Computed values

the reaction BH2I* → BHI* + H* on Mo(321) | r²SCAN+rVV10//rev-vdW-DF2 (remark: the same calculation in rev-vdW-DF2 missed its lab check) | activation barrier from the adsorbed reactant: 0.66 eV | energy of the transition state relative to the gas-phase reactant: -2.98 eV
bare Cu(111) slab, 1-hexene adsorbed, 0.88 nm² supercell | r²SCAN+rVV10 | shortest distance from the molecule's C to the surface's Cu: 2.31 Å | net Bader charge of the adsorbed molecule: -0.02 e
amorphous 3:1:1 indium-gallium-zinc oxide, In atom (bonded to 7 O; to 6 O without the defect; 3.52 Å from the defect) at interstitial H (charge -1; as H on metal; nearest metals Zn at 1.6 Å, Zn at 1.7 Å, In at 2.6 Å, In at 2.7 Å and In at 3.5 Å) | HSE06 on r²SCAN geometries (remark: such values missed their lab check, which had only other elements; a learned potential made the glass; usually not the lowest form at this charge; includes a lasting rearrangement of the glass) | quadrupole coupling C_Q of ¹¹⁵In: -219 MHz
single gas-phase pair of neutral O and Y atoms, lowest-energy state found, with respect to the isolated atoms | scalar-relativistic CCSD(T) (remark: not checked against measurements) | interaction energy (1.3 Å apart): 2.447 eV | interaction energy (1.4 Å apart): -1.920 eV | interaction energy (1.5 Å apart): -4.621 eV
threefold-coordinated Si atom bonded to two O and one Si near the interface of SiO2 on Si0.75Ge0.25(110) strained to the in-plane lattice constant of Si, 1.4 Å into the amorphous SiO2 from interface 1, total charge 0, reaction: Si• + HF → Si-F + H | hybrid DFT (HSE06) (remark: one path at one site in one model; not checked against measurements) | forward barrier: 0.86 eV | reverse barrier: 1.80 eV | reaction energy (final less initial state): -0.94 eV
SiHMe3 adsorbed on fluorinated monoclinic HfO2(001), with 7.6 bridging F per nm², associative (non-dissociative) adsorption at 0.95 nm⁻² | ωB97M-V//r²SCAN+rVV10 (remark: not checked against measurements; one of several forms of this termination; the surface is metastable, as it has a lower form) | adsorption energy (negative if bound): -0.88 eV
Si–Si bond rupture in aqueous medium with HF as the etching species (silicon represented by the cluster Si(SiH3)2(OH)–SiH3), plus 6 explicit H2O, etchant conc. 1 M, proceeding associatively | r²SCAN-D4/SMD//B3LYP-D4 (remark: this method missed its lab check) | Gibbs energy barrier at 25 °C (largest rise from the reactants or any minimum reached first): 93.6 kJ/mol | log10 of the Eyring rate per bond in s⁻¹ (25 °C, 1 mol/L of etchant): -3.6
non-crystalline SiO2 with 4.1 surface OH groups per square nanometer, reaction [C2H3O2]* + Ru(EtCp)2 → EtCp* + [C2H3O2]Ru(EtCp) (Ru(EtCp)2 = bis(ethylcyclopentadienyl)ruthenium) at a full inhibitor layer of acetic acid (bound by AcOH + OH* → C2H3O2* + H2O; 3.4 per nm²), less one molecule per cell,, 10 Pa gas pressure, 1.45 nm² cell | transition-state theory on HSE06-D3(BJ)//r²SCAN+rVV10 (remark: not checked against measurements; from a constrained structure, not a true saddle; one patch of a glass that a learned potential made; the slab has a lower form; with estimated vibrations) | log10 of the rate constant of the reaction from the adsorbed state in s⁻¹ (250 °C): -21.4